interstitial H near the interface of HfO₂/SiO₂ on Si(001), 2.0 Å into the amorphous HfO2 from interface 3, the second interface of SiO2 with HfO2, bonded to 1 O at charge +1, bonded to 2 Hf at charge -1; HSE06 (remark: one site in one model; its depth differs with its charge; this method missed its lab check); ε(+1/-1) − E_VBM, Si: 0.41 eV; EC − Et (+1/-1, Si): 0.71 eV; Fermi level above the amorphous HfO₂ VBM at which charge states +1 and -1 have equal formation energy: 3.63 eV; E_CBM(a-HfO₂) − ε(+1/-1): 1.92 eV; Fermi level above the amorphous SiO₂ VBM at which charge states +1 and -1 have equal formation energy: 4.27 eV; E_CBM(a-SiO₂) − ε(+1/-1): 3.20 eV
N_Si–H near the SiO₂-on-Si(001) interface, model 2, 0.8 Å into the amorphous SiO2 from interface 1; r2SCAN (remark: one site in one model; one charge is only metastable; includes a wider rearrangement of the stack; its depth differs with its charge; the same calculation in HSE06 missed its lab check); ε(0/-1) − E_VBM, Si: 3.48 eV; ε(0/-2) − E_VBM, Si: 2.20 eV